DFT results

[r2SCAN meta-GGA] LiCm2RuO6 in P21/c, 99Ru Mössbauer spectrum: isomer shift (IS) at the Ru site relative to Ru metal = 0.04 mm/s, Ru quadrupole interaction eQV_zz = 0.12 mm/s, EFG tensor eigenvalue Vzz for Ru = 1.57 ×10²¹ V/m², ruthenium electric field gradient (EFG) asymmetry parameter = 0.45
[r2SCAN meta-GGA] Ta3V2Ru intermetallic in P4/mmm, Ru-99 Moessbauer spectrometry: isomer shift (IS) at the Ru site relative to Ru metal = 0.01 mm/s, Ru quadrupole interaction eQV_zz = -0.41 mm/s, EFG tensor eigenvalue Vzz for Ru = -5.28 ×10²¹ V/m², ruthenium electric field gradient (EFG) asymmetry parameter = 0.00
[r2SCAN meta-GGA] Y5RuRh2 intermetallic in Pbam, Ru-99 Moessbauer spectrometry: isomer shift (IS) at the Ru site relative to Ru metal = 0.37 mm/s, Ru quadrupole interaction eQV_zz = -0.79 mm/s, EFG tensor eigenvalue Vzz for Ru = -10.1 ×10²¹ V/m², ruthenium electric field gradient (EFG) asymmetry parameter = 0.37
[r2SCAN meta-GGA] NiRuZnAl intermetallic in Pmmm, Ru-99 Moessbauer spectrometry: isomer shift (IS) at the Ru site relative to Ru metal = -0.46 mm/s, Ru quadrupole interaction eQV_zz = -0.21 mm/s, EFG tensor eigenvalue Vzz for Ru = -2.66 ×10²¹ V/m², ruthenium electric field gradient (EFG) asymmetry parameter = 0.59
[r2SCAN meta-GGA] skutterudite PrRu4As12, Ru-99 Moessbauer spectrometry: isomer shift (IS) at the Ru site relative to Ru metal = -0.38 mm/s, Ru quadrupole interaction eQV_zz = 0.52 mm/s, EFG tensor eigenvalue Vzz for Ru = 6.71 ×10²¹ V/m², ruthenium electric field gradient (EFG) asymmetry parameter = 0.00
[r2SCAN meta-GGA] Nb6VRu in I4/mmm, 99Ru Mössbauer spectrum: isomer shift (IS) at the Ru site relative to Ru metal = 0.12 mm/s, Ru quadrupole interaction eQV_zz = -0.06 mm/s, EFG tensor eigenvalue Vzz for Ru = -0.74 ×10²¹ V/m², ruthenium electric field gradient (EFG) asymmetry parameter = 0.05
[r2SCAN meta-GGA] Mg5Ru in C2/m, 99Ru Mössbauer spectrum: isomer shift (IS) at the Ru site relative to Ru metal = -0.52 mm/s, Ru quadrupole interaction eQV_zz = -0.35 mm/s, EFG tensor eigenvalue Vzz for Ru = -4.47 ×10²¹ V/m², ruthenium electric field gradient (EFG) asymmetry parameter = 0.92
[r2SCAN meta-GGA] Ni5RuPt6 intermetallic in Immm, Ru-99 Moessbauer spectrometry: isomer shift (IS) at the Ru site relative to Ru metal = -0.29 mm/s, Ru quadrupole interaction eQV_zz = -0.05 mm/s, EFG tensor eigenvalue Vzz for Ru = -0.67 ×10²¹ V/m², ruthenium electric field gradient (EFG) asymmetry parameter = 0.55
[r2SCAN+rVV10] yttrium ruthenium telluride (Y4RuTe3) in Cmmm, Ru-99 Moessbauer spectrometry: isomer shift (IS) at the Ru site relative to Ru metal = 0.39 mm/s, Ru quadrupole interaction eQV_zz = 1.52 mm/s, EFG tensor eigenvalue Vzz for Ru = 19.6 ×10²¹ V/m², ruthenium electric field gradient (EFG) asymmetry parameter = 0.29
[r2SCAN meta-GGA] ScHfCoRu intermetallic in F-43m, Ru-99 Moessbauer spectrometry: isomer shift (IS) at the Ru site relative to Ru metal = 0.13 mm/s, Ru quadrupole interaction eQV_zz = -0.09 mm/s, EFG tensor eigenvalue Vzz for Ru = -1.20 ×10²¹ V/m², ruthenium electric field gradient (EFG) asymmetry parameter = 0.00
[r2SCAN meta-GGA] Y2Ru3Al in R-3m, 99Ru Mössbauer spectrum: isomer shift (IS) at the Ru site relative to Ru metal = -0.01 mm/s, Ru quadrupole interaction eQV_zz = -0.52 mm/s, EFG tensor eigenvalue Vzz for Ru = -6.74 ×10²¹ V/m², ruthenium electric field gradient (EFG) asymmetry parameter = 0.95
[r2SCAN meta-GGA] PaRuZn2 intermetallic in P2_1/m, Ru-99 Moessbauer spectrometry: isomer shift (IS) at the Ru site relative to Ru metal = -0.16 mm/s, Ru quadrupole interaction eQV_zz = 2.07 mm/s, EFG tensor eigenvalue Vzz for Ru = 26.7 ×10²¹ V/m², ruthenium electric field gradient (EFG) asymmetry parameter = 0.22
[r2SCAN+rVV10] cobalt ruthenium sulfide (CoRuS2) in P-4m2, Ru-99 Moessbauer spectrometry: isomer shift (IS) at the Ru site relative to Ru metal = -0.33 mm/s, Ru quadrupole interaction eQV_zz = 0.06 mm/s, EFG tensor eigenvalue Vzz for Ru = 0.78 ×10²¹ V/m², ruthenium electric field gradient (EFG) asymmetry parameter = 0.00
[r2SCAN meta-GGA] CaRuZn intermetallic in Imma, Ru-99 Moessbauer spectrometry: isomer shift (IS) at the Ru site relative to Ru metal = -0.08 mm/s, Ru quadrupole interaction eQV_zz = 0.62 mm/s, EFG tensor eigenvalue Vzz for Ru = 8.04 ×10²¹ V/m², ruthenium electric field gradient (EFG) asymmetry parameter = 0.27
[r2SCAN meta-GGA] Sc4Ru2PdIn intermetallic in R-3m, Ru-99 Moessbauer spectrometry: isomer shift (IS) at the Ru site relative to Ru metal = -0.04 mm/s, Ru quadrupole interaction eQV_zz = -0.09 mm/s, EFG tensor eigenvalue Vzz for Ru = -1.10 ×10²¹ V/m², ruthenium electric field gradient (EFG) asymmetry parameter = 0.00
[r2SCAN meta-GGA] La2RuPt3Ga4 intermetallic in P-4m2, Ru-99 Moessbauer spectrometry: isomer shift (IS) at the Ru site relative to Ru metal = -0.43 mm/s, Ru quadrupole interaction eQV_zz = 0.42 mm/s, EFG tensor eigenvalue Vzz for Ru = 5.44 ×10²¹ V/m², ruthenium electric field gradient (EFG) asymmetry parameter = 0.00